Computed values

compound; space group; theory; shear modulus [GPa]; Young's modulus [GPa]; lab value
SiO2; Ia-3d; DFT (r2SCAN); 35; 94; "SiO2 (amorphous, fused quartz): shear modulus 31 GPa (293 K); SiO2 (amorphous, vitreous): Young's modulus 73 GPa (298 K)"
IrSn; P-62m; DFT (r2SCAN); 81; 210; -